Calculated properties

At the rev-vdW-DF2 level, the dissociation of adsorbed N2H4 into 2 adsorbed NH2 on Mo(110) with 4.5 preadsorbed N(CH3)2 per nm² (in-plane cell area 1.12 nm²) (remark: the barrier may be too high, as the path starts above the reactants' lowest state; the layer rearranges into a higher form than its reference, and a lower one may exist) shows a length of the breaking N-N bond at the TS of 1.81 Å, an abs(ν_imag) at the TS, rigid slab of 582 cm-1, a total net Bader charge of the adsorbed species in the TS geometry of -0.27 e and a zero-point vibrational energy correction to the forward reaction barrier of -0.09 eV.